Formula  Symmetry  Theory  Result
TlGeIBr2  Cm, #8  r2SCAN+rVV10 shifted to the HSE06 gap  n(589 nm) at 3° from the a axis 2.79; refractive index n along [010] at λ = 589 nm 2.80; principal refractive index at 589 nm (axis nearly normal to the ab plane) 3.24
Mg6RhSn2  P-62m, #189  r²SCAN  ε_1 at 633 nm -1.3; ε″(633 nm) 33
ScZnGa  Imm2  r²SCAN  formation enthalpy -0.57 eV atom⁻¹
La21Fe8C12Bi7  Fm-3m, #225  r²SCAN  partial DOS of La 5d states at E_F per eV and La atom 0.59; partial DOS of La 4f states at E_F per eV and La atom 0.058; partial DOS of Fe 3d states at E_F per eV and Fe atom 0.65; partial DOS of C 2p states at E_F per eV and C atom 0.12; partial DOS of Bi 6s states at E_F per eV and Bi atom 0.004; partial DOS of Bi 6p states at E_F per eV and Bi atom 0.066